First-principles data

r²SCAN+U run on CsNiNbO₂F₄ (C2) finished: O 2p orbital occupancy per atom = 4.8, occupied O 2p band center relative to the valence band maximum = -2.05 eV, F 2p orbital occupancy per atom = 5.7, occupied F 2p band center relative to the valence band maximum = -3.41 eV
r²SCAN run on Ta₂Cr₂CoNi (Amm2) finished: Ta 5d orbital occupancy per atom = 4.0, mean energy of the filled tantalum 5d states measured from the Fermi level = -2.44 eV, Cr 3d orbital occupancy per atom = 5.2, mean energy of the filled chromium 3d states measured from the Fermi level = -2.09 eV, Co 3d orbital occupancy per atom = 7.8, mean energy of the filled cobalt 3d states measured from the Fermi level = -2.50 eV
r²SCAN run on Y₃Rh₂ (I4/mcm) finished: Y 4d orbital occupancy per atom = 1.9, mean energy of the filled yttrium 4d states measured from the Fermi level = -2.19 eV, Rh 4d orbital occupancy per atom = 8.5, mean energy of the filled rhodium 4d states measured from the Fermi level = -2.50 eV
r²SCAN run on CaZn₄Ga₃ (P4/mmm) finished: Zn 3d orbital occupancy per atom = 10, mean energy of the filled zinc 3d states measured from the Fermi level = -7.54 eV, Ga 4s orbital occupancy per atom = 1.5, mean energy of the filled gallium 4s states measured from the Fermi level = -6.74 eV, Ga 4p orbital occupancy per atom = 3.3, mean energy of the filled gallium 4p states measured from the Fermi level = -2.80 eV
r²SCAN run on NiB (I4₁/amd) finished: Ni 3d orbital occupancy per atom = 8.7, mean energy of the filled nickel 3d states measured from the Fermi level = -2.87 eV, B 2p orbital occupancy per atom = 2.7, mean energy of the filled boron 2p states measured from the Fermi level = -5.80 eV
r²SCAN run on YNi₂Ga₂ (I4/mmm) finished: Y 4d orbital occupancy per atom = 2.1, mean energy of the filled yttrium 4d states measured from the Fermi level = -2.46 eV, Ni 3d orbital occupancy per atom = 8.9, mean energy of the filled nickel 3d states measured from the Fermi level = -1.98 eV, Ga 4s orbital occupancy per atom = 1.1, mean energy of the filled gallium 4s states measured from the Fermi level = -6.85 eV
r²SCAN run on Ba₈PdPt₂In (P2/m) finished: In 5s orbital occupancy per atom = 1.8, mean energy of the filled indium 5s states measured from the Fermi level = -5.11 eV, In 5p orbital occupancy per atom = 3.2, mean energy of the filled indium 5p states measured from the Fermi level = -0.83 eV
r²SCAN run on V13Mn3 (Amm2) finished: V 3d orbital occupancy per atom = 4.0, mean energy of the filled vanadium 3d states measured from the Fermi level = -1.54 eV, Mn 3d orbital occupancy per atom = 5.8, mean energy of the filled manganese 3d states measured from the Fermi level = -2.24 eV
r²SCAN run on CoAuAl₂ (P4/mmm) finished: Co 3d orbital occupancy per atom = 8.0, mean energy of the filled cobalt 3d states measured from the Fermi level = -2.42 eV, Au 5d orbital occupancy per atom = 9.6, mean energy of the filled gold 5d states measured from the Fermi level = -6.24 eV, Al 3p orbital occupancy per atom = 2.4, mean energy of the filled aluminum 3p states measured from the Fermi level = -4.90 eV
r²SCAN+U run on NaCd₂CrF₈ (Cmmm) finished: Cd 4d orbital occupancy per atom = 9.9, occupied Cd 4d band center relative to the valence band maximum = -6.01 eV, Cr 3d orbital occupancy per atom = 3.8, occupied Cr 3d band center relative to the valence band maximum = -1.86 eV, F 2p orbital occupancy per atom = 5.7, occupied F 2p band center relative to the valence band maximum = -3.18 eV
r²SCAN run on Ti₂Pd₃In₂ (R3̄m) finished: In 5p orbital occupancy per atom = 2.3, mean energy of the filled indium 5p states measured from the Fermi level = -3.28 eV
r²SCAN+rVV10 run on Cu₂MgSiTe₄ (I4̄2m) finished: Cu 3d orbital occupancy per atom = 9.8, occupied Cu 3d band center relative to the valence band maximum = -2.20 eV, Si 3p orbital occupancy per atom = 2.5, Te 5s orbital occupancy per atom = 1.8, occupied Te 5s band center relative to the valence band maximum = -11.67 eV, Te 5p orbital occupancy per atom = 4.7